First-principles data

Within r2SCAN meta-GGA, the (100) surface of SrMo2O2(P2O7)2 [P21/c] is found to have a surface energy of 0.61 J/m2.
Within r2SCAN meta-GGA, Ti8C4N3(001) [C2/m] is found to have a surface energy of 1.79 J/m2.